First-principles data

Compound & Case & Theory & Remark & Areal density of contacts from the film's O to the electrode's Pt [per nm²] & Shortest length of contacts from the film's O to the electrode's Pt [Å] & Mean length of contacts from the film's O to the electrode's Pt [Å] & Areal density of contacts from the film's Hf to the electrode's Pt [per nm²] & Shortest length of contacts from the film's Hf to the electrode's Pt [Å] & Mean length of contacts from the film's Hf to the electrode's Pt [Å] \\
\hline
short-circuited Pt(111)/Hf$_{0.5}$Zr$_{0.5}$O$_2$(111)/Pt(111) capacitor with the film in the ferroelectric Pca2_1 phase & 6 cation planes thick, ordered alloy, fcc Pt strained to fit the film, abrupt single-domain model, polarization counted from cubic fluorite, with Y in place of all the outermost cations and 1/2 O removed for each outermost cation at its top interface, polarized away from the top interface, at the interface that the polarization points toward & r2SCAN+rVV10 & not checked against measurements & 6.6 & 2.06 & 2.12 & 13.3 & 2.85 & 3.28 \\